formula  symmetry  system  functional  remark  result
Li2MgMnF6  R3  Cd substituting for Li (site 1 of 2), 1 in 8  r2SCAN meta-GGA  -  total spin moment per cell 21 μ_B; maximum local spin moment 4.407 μ_B
BaSrCl4  R-3m  (11-20) surface, 10.0 Å film  DFT (PBEsol)  -  valence band maximum below the vacuum level 6.22 eV
(001) Rh4Ni surface  Immm, no. 71  19.7 Å thick film  DFT (PBEsol)  -  surface energy 2.84 J/m^2
In4AlPAs4  I-4m2, no. 119  -  HSE06 hybrid DFT  -  E_f -0.40 eV per atom
(001) Ti3B3N surface  Cmcm, no. 63  7.5 Å thick film  HSE06 hybrid DFT  -  WF 3.81 eV
Sr2Ni2GeSi  P4mm, no. 99  -  optPBE-vdW  -  V/N 23.8 Å³ per atom
BaPtZn  P63/mmc, no. 194  -  DFT (PBEsol)  -  DOS within ~0.4 eV of EF 0.434 states/eV per atom
CoPt3  Pm-3m  Ga substituting for Pt, 4.17% Ga  DFT (PBEsol)  -  cell length a 3.827 Å; mean dopant–neighbour distance over the 12 closest atoms 2.694 Å; lattice volume change on a per-atom basis -0.313 %
La6Ag3Au  Amm2  -  r²SCAN+D3(BJ)-ATM  -  V/N 28.6 Å³ per atom
BaPt2P  Fddd, no. 70  -  OFR2  -  DOS within ~0.4 eV of EF 0.360 states/eV per atom
Mn4RhCo3  I4/mmm, no. 139  neutral Co vacancy (site 1 of 2), 32-atom supercell  PBEsol+DMFT  -  max. long-lived d moment (PM state) 3.542 μ_B; largest instantaneous d-shell moment m_inst 3.708 μ_B
Ba2NbIrO6  Fm-3m, no. 225  substitutional K on the Ba site, substituted fraction x = 1/8  mBJ  doubtful  total spin moment per cell 0.291 μ_B; maximum local spin moment 0.052 μ_B
Ba3Cd4Au4  Immm, no. 71  -  SevenNet-0 (machine-learned potential)  -  shear modulus (VRH average) 11.15 GPa; Young's modulus (Voigt–Reuss–Hill average) 30.57 GPa; highest phonon frequency at q = 0 for the cell used in the calculation 97.93 cm⁻¹; Poisson's ratio (Hill) 0.371; longitudinal acoustic velocity (polycrystalline average) 2.489 km s⁻¹; transverse acoustic velocity vT in polycrystalline form 1.127 km s⁻¹
MgPd2As  Pnma, no. 62  neutral Mg vacancy, 32-site supercell, all Δμ = 0 relative to the elemental phases  HSE06 hybrid DFT  doubtful: it includes the strain energy of another functional's geometry  defect formation energy 2.30 eV
(100) Sr4PbS5 surface  I4/mmm, no. 139  8.4 Å thick film  HSE06 hybrid DFT  -  electron affinity (EA) 2.28 eV
Ca2GeS4  Fddd, no. 70  -  DFT-LDA  -  conduction-band effective mass 0.59 m_e
(010) KSnH surface  P21/m, no. 11  13.7 Å thick film  r2SCAN meta-GGA  -  computed VBM–CBM gap 0.40 eV
La5Se4S  I4/mmm, no. 139  -  PET-OMAD-S (machine-learned potential)  -  V/N 26.7 Å³ per atom
ZrTa2Fe3  P4/mmm, no. 123  -  mTASK  -  net magnetic moment μ 0.57 μB per atom
HfNb2Se6  C2/m, no. 12  two-dimensional crystal, 1-layer  rev-vdW-DF2  doubtful: it includes the strain energy of another functional's geometry  E_f -0.92 eV per atom
BaSrRhGe  R3m, no. 160  neutral Ba vacancy, 28-site supercell, all Δμ = 0 relative to the elemental phases  r²SCAN+SOC  doubtful: it includes the strain energy of another functional's geometry  defect formation energy 2.03 eV
(110) Zr3Ag5 surface  P4/mmm, no. 123  4.7 Å thick film  r2SCAN meta-GGA  -  surface energy 1.29 J/m^2
(0001) BaMn3As3 surface  P63/m, no. 176  4.1 Å thick film  r2SCAN meta-GGA  -  maximum local spin moment 4.146 μ_B
(101) SrLa3Zn2 surface  P4/mmm, no. 123  7.2 Å thick film  HSE06 hybrid DFT  doubtful  DOS within ~0.2 eV of EF 0.997 states/eV per atom